DFT results

cubic HfAuAl in F-43m, #216
functional: DFT-HSE06
calculated minimum vertical gap between the valence and conduction bands: 1.14 eV

triclinic Hf₇O₈N₄ in P1, #1, compare: mixture
functional: DFT-PBE
PBE-optimized volume: 12.18 Å³/atom
PBE formation energy: -2.744 eV atom⁻¹

monoclinic Li₅BiS₄ in P2₁/m, #11
functional: r²SCAN+rVV10
average volume per atom: 18 Å³/atom

KMgI3 in P63/mmc
functional: r²SCAN+rVV10
mass per unit volume: 3.82 g cm⁻³
decomposition energy ΔEd (compound minus competing phases): 60 meV per atom
cohesive energy per atom: 2.77 eV atom⁻¹

orthorhombic EuPdAl₄ in Cmcm, #63
functional: DFT-r2SCAN
shear modulus G: 55 GPa
modulus of elasticity: 135 GPa

orthorhombic NaCaCuFeO₄ in Pmmm, #47
functional: r²SCAN+U
mass per unit volume: 4.44 g cm⁻³

RbTbZn2S4 in P-3m1
functional: r²SCAN+rVV10
average volume per atom: 23 Å³/atom

monoclinic RbBa₂Nb₃O₁₀ in Cm, #8
functional: DFT-HSE06
calculated Eg: 3.2 eV